First-principles data

Q: What does TASK give for ordered Sc$_{0.75}$Ga$_{0.25}$N (Cmmm)?
A: The calculated widest gap near the Fermi level is 1.375 eV and the calculated gap between filled and empty levels is 1.375 eV.